Task: estimate the r²SCAN result for Ga2SiO5 (P-1).
Answer: m_h* along the heaviest direction 5.62 mₑ, splitting between the top two valence bands at the VBM 0.28 eV, minimum energy separation to the next conduction band for states near the CBM 1.78 eV, smallest energy separation to the next band among states near the valence band maximum 0.02 eV, absolute CBM offset between spin channels 0.00 eV and splitting between the spin-up and spin-down valence band maxima 0.00 eV

Task: estimate the r2SCAN+rVV10 result for rhombohedral As3 K1 Mn4 (R-3m, rhombohedral) (remark: or more).
Answer: m_h* along the heaviest direction 50 mₑ

Task: estimate the r2SCAN+rVV10 result for Tl2IBr (P4/mmm).
Answer: m_h* along the heaviest direction 0.55 mₑ, splitting between the top two valence bands at the VBM 0.49 eV, minimum energy separation to the next conduction band for states near the CBM 0.02 eV, smallest energy separation to the next band among states near the valence band maximum 0.06 eV and max(⟨m_e*⟩, ⟨m_h*⟩) 0.53 mₑ

Task: estimate the r²SCAN result for rhombohedral ordered Ba0.5Ca0.5S (R-3m, rhombohedral).
Answer: m_h* along the heaviest direction 1.02 mₑ, splitting between the top two valence bands at the VBM 0.08 eV, minimum same-k energy spacing from the lowest conduction band to the next near the conduction band minimum 2.96 eV and smallest energy separation to the next band among states near the valence band maximum 0.03 eV